Simulation summary

mBEEF gives Cs2K2CdAsP (space group R3m) a cell volume per atom of 43.2 Å³ per atom.

DFT-PBEsol gives CoCuAl2 (space group Cmme) a cell volume per atom of 12.1 Å³ per atom.

DFT-PBEsol predicts that NiRu4 (space group I4/mmm) has a cell volume per atom of 12.9 Å³ per atom.

SevenNet-l3i5 (machine-learned potential) gives Fe2Co4Pd3Pt3 (space group Cm) a cell volume per atom of 13.7 Å³ per atom.

DFT-PBEsol gives W2CoNi2Si4 (space group Imm2) a cell volume per atom of 13.8 Å³ per atom.

DFT-r2SCAN predicts that CaMgIn (space group P-62m) has a cell volume per atom of 27.4 Å³ per atom.

DFT-HSE06 gives Ba4TeSeH4 (space group Cmmm) a cell volume per atom of 25.6 Å³ per atom.

DFT-r2SCAN gives MnCoPtAl (space group F-43m) a cell volume per atom of 13.2 Å³ per atom.